Computed values

crystal; space group; system; theory; result
orthorhombic YLu2NbO7; #63; -; DFT-HSE06; theoretical energy gap 4.29 eV
monoclinic CaSbO3; #12; -; MACE-MPA-0 (machine-learned potential); incompressibility 122 GPa
NaIn2Cl3; Immm; -; DFT-r2SCAN; E_form -1.30 eV atom⁻¹
tetragonal TiRh6Ga; #123; -; PET-OMat-S (machine-learned potential); "c44 136.4 GPa; Hill-averaged Poisson ratio 0.324; longitudinal sound velocity vl (polycrystalline) 5.479 km/s; transverse acoustic velocity vT in polycrystalline form 2.793 km/s; Debye temperature from elastic wave velocities 384.7 K"
NbNi5; C2/m; -; DFT-r2SCAN; E_form -0.16 eV atom⁻¹
orthorhombic TaNbB3; #38; -; AM05; mean density of states in a window of roughly ±0.2 eV centred on EF 0.261 states/eV per atom
monoclinic NiCu6; #12; -0.75% uniaxial strain along [010]; DFT-r2SCAN; "longest Ni bond length in the first coordination shell 2.522 Å; average transverse strain 0.261 %"
Pb2Mg6Se7S; Cm; -; r²SCANh; theoretical minimum direct energy gap 2.698 eV
AuAg2Te2; C2/m; -; PET-OMat-S (machine-learned potential); E_form -0.03 eV atom⁻¹
monoclinic ZnCdSn4O6; #6; at 5 GPa; DFT-r2SCAN; theoretical minimum direct energy gap 1.355 eV
cyclododecasulfur (sulfur); -; at 4.5 GPa; HSEsol; theoretical minimum direct energy gap 2.760 eV
Lu3Cu3SeS5; P31m; +1.5% shear strain between [1-100] and [11-20]; DSH; theoretical minimum direct energy gap 3.444 eV